Computed values

Q: What does r2SCAN+rVV10 give for Cmce LaOS(201) on Fm-3m AgCl(110)?
A: The separation work is 1.13 J m-2, the minimum distance across the interface d_min is 2.13 Å and the interfacial dipole shift is -0.684 eV.

Task: estimate the r2SCAN+rVV10 result for R-3m Bi2Se3(0001) on I4/mmm KrF2(211).
Answer: separation work 0.0889 J m-2, minimum distance across the interface d_min 2.94 Å and interfacial dipole shift -0.245 eV

Q: What does r2SCAN+rVV10 give for P63/mmc Ta4AlC3(0001) on P-6m2 WC(10-11)?
A: The separation work is 5.27 J m-2, the minimum distance across the interface d_min is 2.35 Å and the work function of Ta₄AlC₃ minus that of WC is 0.736 eV.

Task: estimate the a dielectric-dependent hybrid+SOC result for the AgNbO₃/NaNbO₃ heterojunction on a (001) NaNbO₃ substrate (remark: this method failed a lab check: barrier for electrons).
Answer: conduction band offset (NaNbO₃ relative to AgNbO₃) 0.322 eV